| crystal | system | theory | remark | result |
|---|---|---|---|---|
| CH2CHCCH2(ads) on O-precovered Mo(110) with an O areal density of 8.0 × 10^14 cm⁻² | 1.12 nm² cell | rev-vdW-DF2 | the layer rearranges into a higher form than its reference, and a lower one may exist | net Bader charge on the adsorbate -1.05 e; work function change on adsorption -0.29 eV; highest harmonic wavenumber of the adsorbate 3066 cm-1 |
| H2O adsorbed on Ir(111) precovered with 7.8 Cl per nm² | 1.03 nm² cell | rev-vdW-DF2 | the layer rearranges into a higher form than its reference, and a lower one may exist; the search may have missed a lower arrangement of the layer | net Bader charge on the adsorbate 0.11 e; work function change on adsorption -0.28 eV; highest harmonic wavenumber of the adsorbate 3098 cm-1 |
| C2H5/Rh(111) (methylcyclopentadienyl precoverage 1.9 nm⁻²) | 1.57 nm² cell | rev-vdW-DF2 | - | net Bader charge on the adsorbate -0.16 e; work function change on adsorption 0.01 eV; highest harmonic wavenumber of the adsorbate 2964 cm-1 |
| ring fragment cyclo[C(CH3)N(CH3)SiN(CH3)] on Ni/Si-terminated NiSi(010), axes b < a < c | - | rev-vdW-DF2 | - | net Bader charge on the adsorbate -0.79 e; work function change on adsorption (one adsorbate per 1.16 nm²) -1.10 eV; highest harmonic wavenumber of the adsorbate 3013 cm-1 |